First-principles data

TiSnO4 (I41md) was studied in r²SCAN, where its magnetic moment per atom equals 0.00 μ_B/atom.
Within r²SCAN, CaSb2O4 (P42/mbc) is found to have a magnetic moment per atom of 0.00 μ_B/atom.
HgCd(SCN)4 (I-4) was studied in r²SCAN, where its magnetic moment per atom equals 0.00 μ_B/atom.
Rb2CdSiTe4 (C2) was studied in r2SCAN+rVV10, where its magnetic moment per atom equals 0.00 μ_B/atom.